Calculated properties

According to optB88-vdW//rev-vdW-DF2, the reaction CHCOH* → CCOH* + H* on Ru(0001) (remark: the same calculation in rev-vdW-DF2 missed its lab check) has a barrier height from the adsorbed reactant to the transition state of 0.80 eV and a transition-state energy referenced to the vapor-phase reactant of -2.68 eV.
According to HSE06, substitutional O on the N site neighboring a N vacancy in β-silicon nitride in P6_3/m (charge +1, spin 1/2, on the N site with 3 Si at a mean 1.73 Å and the N site with 3 Si at a mean 1.74 Å, about Cs symmetry, nucleus: Si with 2 N at 1.76 Å, with the most spin) (remark: this charge is never the stable one) has an atomic spin population (Voronoi partitioning) of 0.230 electrons, a local s-channel spin population (PAW-sphere projection) of -0.005 electrons, an integrated p spin density inside the atomic PAW sphere of 0.081 electrons and a d contribution to the site's PAW-sphere spin magnetisation of 0.019 electrons.
According to binary-encounter-Bethe (BEB) theory on Hartree-Fock orbitals with an ωB97M-V threshold, gaseous ZrCl(OH) (name: chloro(hydroxo)zirconium) (remark: not checked against measurements; its ionization threshold is unsure; Hartree-Fock's electronic state may differ from DFT's; a ground state's spin is unsure) has a 8 eV total electron ionisation (EI) cross-section of 0.273 Å², a 10 eV total electron ionisation (EI) cross-section of 0.807 Å², a 12 eV total electron ionisation (EI) cross-section of 1.33 Å², a 15 eV total electron ionisation (EI) cross-section of 2.74 Å², a 20 eV total electron ionisation (EI) cross-section of 5.01 Å² and a 30 eV total electron ionisation (EI) cross-section of 7.71 Å².
At the HSE06 on r²SCAN geometries level, an In atom (neighbours O at 2.14, 2.17, 2.18, 2.22, 2.28 and 2.36 Å; nearest metal Zn at 3.12 Å; 5.7 Å from the defect) at an O vacancy (charge +1; the missing O was bonded to 3 In and 1 Ga; nearest metals In at 2.0 Å, In at 2.1 Å, In at 2.4 Å, Ga at 2.4 Å and Ga at 2.9 Å) in amorphous InGaZnO4 (remark: a learned potential made the glass; this form is never the stable one in HSE06) shows a l = 0 component of the spin population in the atom's PAW augmentation sphere of 0.003 electrons, a p component of the local spin magnetization in the PAW sphere of 0.002 electrons and a l = 2 spin population in the atom's PAW augmentation sphere of 0.001 electrons.